First-principles data

| formula | space group | case | method | formation enthalpy [eV per atom] |
|---|---|---|---|---|
| Rb3Co2O5 | P1 | - | r2SCAN+U | -1.3 |
| IrO3 (iridium trioxide) | R-3c | - | DFT-r2SCAN | -0.6 |
| EuPSe3 | P21/c | - | DFT-r2SCAN | -1.1 |
| Li5Tl3Br12 | P-1 | - | r2SCAN+rVV10 | -1.2 |
| Th2Pd2In | P4/mbm | - | DFT-r2SCAN | -0.8 |
| P4S3Cl2 | P21/m | - | r2SCAN+D4 | -0.3 |
| Fe3VS4 | P63mc | - | r2SCAN+rVV10 | -0.7 |
| ErOBr | P4/nmm | - | DFT-PBE | -2.9 |
| Ca3EuN2H2 | R3m | - | DFT-r2SCAN | -0.9 |
| YScIn | Pnma | spin polarisation off | DFT-r2SCAN | -0.5 |
| YCuAl2 | Cm | - | DFT-r2SCAN | -0.5 |
| Np2In5Bi | Pbam | - | DFT-r2SCAN | -0.4 |